## Ni2Au2CdGe (P-6m2, No. 187)
PET-OMat-S (machine-learned potential) results
formation energy: 0.02 eV atom⁻¹

## NaCuVO4 (Cmcm, No. 63)
DFT-PBEsol results
formation energy: -1.71 eV atom⁻¹

## HfTaMo2 (P4/mmm, No. 123)
revPBE results
formation energy: -0.07 eV atom⁻¹

## stannite Ag2CdSnS4
DFT-PBEsol results
formation energy: -0.35 eV atom⁻¹
expt.: Ag2CdSnS4 (phase not stated): formation enthalpy = -383.3 kJ/mol (298 K)

## Sc3NiC4 (Immm, No. 71)
LAK results
remark: doubtful: it includes the strain energy of another functional's geometry
formation energy: -0.48 eV atom⁻¹

## Mg2ZnO3 (Immm)
DFT-PBEsol results
remark: doubtful: it includes the strain energy of another functional's geometry
formation energy: -2.43 eV atom⁻¹

## GaAl3B2N6 (Cm, No. 8)
DFT (LDA) results
formation energy: -1.27 eV atom⁻¹

## half-Heusler HfPtGe (F-43m, No. 216)
PW91 results
formation energy: -0.98 eV atom⁻¹

## AlB2P3 (Cmcm)
MACE-MPA-0 (machine-learned potential) results
remark: doubtful: it includes the strain energy of another functional's geometry
formation energy: 0.10 eV atom⁻¹

## Zr2CSi (Pmmn)
DFT (r2SCAN) results
formation energy: -0.76 eV atom⁻¹

## LaLuY2O6 (Pm, No. 6)
SevenNet-0+D3(BJ) (machine-learned potential) results
formation energy: -3.62 eV atom⁻¹

## Mg2SbSe2 (P63/mmc, No. 194)
PET-OMAD-S (machine-learned potential) results
remark: doubtful: it includes the strain energy of another functional's geometry
formation energy: -0.43 eV atom⁻¹

## 2H-VSe2
SevenNet-l3i5 (machine-learned potential) results
remark: doubtful: it includes the strain energy of another functional's geometry
formation energy: -0.69 eV atom⁻¹

## InGa2AlP4 (Cm, No. 8)
SevenNet-0 (machine-learned potential) results
formation energy: -0.41 eV atom⁻¹

## TlCdVO4 (Cmcm, No. 63)
PBE+U results
formation energy: -1.83 eV atom⁻¹

## GeSb2STe3 (R3m, No. 160)
rev-vdW-DF2 results
formation energy: -0.16 eV atom⁻¹